Q: What does HSE06 ΔSCF on r²SCAN geometries give for a Zn atom (neighbours O at 1.89, 1.91, 1.98 and 2.09 Å; nearest metal Zn at 2.68 Å) in a-InGaZnO4 obtained at a quenching rate of 3 K ps⁻¹ (undefected host, quenched structure no. 2) (remark: not checked against measurements; a learned potential made the glass)?
A: The ΔBE(Zn 2p) relative to the Zn mean in the defect-free film is -0.49 eV.